DFT results

1. monoclinic ordered Ga<sub>0.25</sub>Al<sub>0.75</sub>N (Cc, no. 9): DFT (r2SCAN) lattice constant a 10.78 Å, lattice constant b 6.224 Å, lattice constant c 5.392 Å
2. tetragonal CaSc<sub>4</sub>Pd<sub>5</sub> (P4/mmm, no. 123): DFT (r2SCAN) lattice constant a 3.337 Å, lattice constant c 16.75 Å, density 6.694 g/cm³, mean distance to the nearest neighbour 2.835 Å, shortest distance between two atoms 2.758 Å
3. orthorhombic germanium monoselenide, substitutional bromine on the selenium site (Br<sub>Se</sub>), 1-in-16 replacement: r2SCAN+rVV10 lattice constant a 11.16 Å, lattice constant b 3.803 Å, lattice constant c 4.421 Å, mean distance from the doped site to its 3 nearest neighbours 2.907 Å, change in volume per atom -1.407 %
4. tetragonal TaPt<sub>6</sub>Ga (P4/mmm, no. 123), substitutional hafnium on the tantalum site (Hf<sub>Ta</sub>), 1-in-4 replacement: DFT (r2SCAN) lattice constant a 3.955 Å, lattice constant c 7.861 Å, mean distance from the doped site to its 12 nearest neighbours 2.805 Å, change in volume per atom 0.275 %
5. hexagonal ditungsten trinitride (W<sub>2</sub>N<sub>3</sub>) (P6<sub>3</sub>/mmc, no. 194), substitutional sulfur on the nitrogen site (S<sub>N</sub>) (3-fold site), 1-in-24 replacement: r2SCAN+rVV10 lattice constant a 2.892 Å, lattice constant c 15.81 Å, mean distance from the doped site to its 3 nearest neighbours 2.395 Å, change in volume per atom 3.022 %
6. orthorhombic BaLaCuTe<sub>3</sub> (Pnma, no. 62), substitutional selenium on the tellurium site (Se<sub>Te</sub>) (site 2 of 3), Se doping level: 8.33%: hybrid DFT (HSE06) lattice constant a 11.78 Å, lattice constant b 4.538 Å, lattice constant c 14.90 Å, mean distance from the doped site to its 2 nearest neighbours 2.682 Å, change in volume per atom -2.147 %
7. ZrVN2 (I41/amd): DFT (r2SCAN) (remark: not the ground state) lattice constant a 4.446 Å, lattice constant c 8.789 Å
8. triclinic BaRu<sub>2</sub>O<sub>8</sub> (P-1, no. 2), substitutional nitrogen on the oxygen site (N<sub>O</sub>) (site 3 of 3), 1-in-24 replacement: DFT (r2SCAN) lattice constant a 5.337 Å, lattice constant b 6.065 Å, lattice constant c 6.756 Å, mean distance from the doped site to its nearest neighbour 1.646 Å, change in volume per atom 0.363 %
9. Ga3AlN2As2 (P3m1): DFT (PBEsol) lattice constant a 3.543 Å, lattice constant c 12.02 Å
10. monoclinic CuAuF<sub>5</sub> (C2/c, no. 15): r2SCAN+rVV10 lattice constant a 6.720 Å, lattice constant b 7.930 Å, lattice constant c 6.859 Å
11. NaCd2GaO4 (I-42m): DFT (r2SCAN) lattice constant a 5.215 Å, lattice constant c 8.540 Å
12. rhombohedral BaLaTe<sub>2</sub> (R-3m, no. 166): DFT (r2SCAN) lattice constant a 4.726 Å, lattice constant c 23.79 Å
13. Ge5Se6 (C2/m): DFT (PBEsol) lattice constant a 6.607 Å, lattice constant b 11.52 Å, lattice constant c 6.685 Å, density 5.795 g/cm³, mean distance to the nearest neighbour 2.652 Å, β of the conventional cell 109.5 °
14. rhombohedral Ba<sub>7</sub>Al<sub>10</sub> (R-3m, no. 166), substitutional zinc on the aluminum site (Zn<sub>Al</sub>) (site 2 of 3), 1-in-20 replacement: DFT (r2SCAN) lattice constant a 6.052 Å, lattice constant c 49.35 Å, mean distance from the doped site to its 3 nearest neighbours 2.663 Å, change in volume per atom -0.276 %
15. orthorhombic Nb<sub>3</sub>As<sub>2</sub>P (Imm2, no. 44): DFT (r2SCAN) lattice constant a 3.428 Å, lattice constant b 10.22 Å, lattice constant c 11.67 Å, density 7.464 g/cm³, mean distance to the nearest neighbour 2.572 Å, shortest distance between two atoms 2.539 Å
16. L10 CoPt (P4/mmm, no. 123), substitutional indium on the platinum site (In<sub>Pt</sub>), In doping level: 6.25%: DFT (r2SCAN) lattice constant a 2.687 Å, lattice constant c 3.740 Å, mean distance from the doped site to its 12 nearest neighbours 2.734 Å, change in volume per atom 1.094 %